First-principles data

Compound; Space group; System; Method; Remark; Result
Nb2Co3Al; P63/mmc; (10-10) surface, 8.4 Å film; PBEsol; -; γ_surf 3.0 J/m2
Ba₃Nb₄O₁₂; Im3̄m; K replacing Ba (K_Ba), 1 in every 6 substituted; r2SCAN; -; "unit cell dimension a 8.078 Å; ⟨d⟩ from the doped site to its 12 NNs 2.855 Å; change in average atomic volume -0.955 %"
CdInAsS; R3m; (11-20) surface, 6.3 Å film; LDA; -; ionization potential (IP) 5.6 eV
W8Ru; I4/mmm; (110) surface, 13.3 Å film; PET-MAD-S 1.6 (machine-learned potential); -; γ_surf 3.7 J/m2
Ga₇P₃As₃Sb; Cm; neutral P vacancy (V_P) (site 3 of 3), vs. pure elements, 42 atoms/cell; LDA; doubtful: it includes the strain energy of another functional's geometry; ΔEf 3.5 eV
SrO₆Cl₂; Fdd2; Br replacing Cl (Br_Cl), 1 in every 8 substituted; r2SCAN+D4; doubtful: it includes the strain energy of another functional's geometry; substitution energy E_sub 0.4 eV
Zr2TiN; P63/mmc; -; r2SCAN+D3(BJ)-ATM+SOC; doubtful: it includes the strain energy of another functional's geometry; formation enthalpy -1.0 eV per atom
Ti₈Mn₂Co₃Rh₃; I4/mmm; -; PET-OMat-S (machine-learned potential); -; average volume per atom 14 Å³ per atom
La3BiO3; C2/m; -; r2SCAN; -; effective mass of electrons 0.82 m_0
ordered BaHf₀.₅Zr₀.₅Sn₂O₇; C2; -; MACE-MPA-0 (machine-learned potential); -; formation enthalpy -2.4 eV per atom
Ga₂AlAsSb₂; P2; Sn replacing Sb (Sn_Sb) (site 3 of 3), 1 in every 8 substituted; r2SCAN; doubtful; calculated widest band gap in the vicinity of the Fermi level 0.240 eV
ordered Zr₀.₅Ti₀.₅Te₂; P2/m; -; LDA; doubtful; electronic density of states near the Fermi level (within about 0.4 eV) 0.454 states/eV per atom
TiPt₅; -; (100)-oriented film, thickness ~10 Å, Cu replacing the outermost Pt atoms; HSE06; -; electronic density of states near the Fermi level (within about 0.2 eV) 0.428 states/eV per atom
Ag₂Zn₃Ga₂; C2/m; (100) facet, 8.6-Å-thick slab; LDA; -; vacuum work function 4.6 eV
Ti₂InN; R3m; (112̄0) facet, 9.1-Å-thick slab; PBEsol; -; electronic density of states near the Fermi level (within about 0.2 eV) 0.612 states/eV per atom
IrGaS; Pmn2₁; neutral Ga vacancy (V_Ga), 24-atom supercell; r2SCAN; -; maximum displacement of a host atom from its unrelaxed position 0.152 Å
ilmenite-type ZnGeO3; R-3; Au substituting for Ge, 1 in 8; r2SCAN+rVV10; -; calculated ε(lowest unoccupied) − ε(highest occupied) 1.020 eV
Sr₂IrN₂; I4/mmm; neutral Ir vacancy (V_Ir), vs. pure elements, 25 atoms/cell; r2SCAN; -; ΔEf 1.9 eV
ordered Sn₀.₇₅Ge₀.₂₅SSe; -; Cl replacing S (Cl_S) (site 3 of 4) in a sheet, 1 in every 12 substituted; optPBE-vdW; doubtful; vacuum work function 5.5 eV
Mo₄C₃; R3m; neutral Mo vacancy (V_Mo) (site 3 of 4), supercell of 28 atoms, under molybdenum-rich conditions; PBEsol; -; ΔEf 2.8 eV
HfRh₄Ga₃; P4/mmm; neutral antisite Rh on the Ga sublattice (Rh_Ga) (site 1 of 3), 32-atom supercell; r2SCAN-L; -; electronic density of states near the Fermi level (within about 0.4 eV) 0.438 states/eV per atom
SrRh₂Zn; R3̄m; (101̄0) facet, 7.6-Å-thick slab; vdW-DF2; doubtful: it includes the strain energy of another functional's geometry; γ_surf 1.1 J/m2
NaTl2BiI6; R3; Te substituting for I (site 1 of 2), 1 in 18; HSE06; -; "calculated widest band gap in the vicinity of the Fermi level 1.715 eV; calculated ε(lowest unoccupied) − ε(highest occupied) 0.995 eV; net spin magnetization integrated over the cell 1 Bohr magnetons; largest single-site spin moment (m_max) 0.459 Bohr magnetons"
YSc4AlN6; C2/m; neutral Al-on-Sc antisite (site 2 of 2), 36-atom cell, from the pure elements; HSE06; doubtful: it includes the strain energy of another functional's geometry; ΔEf 2.1 eV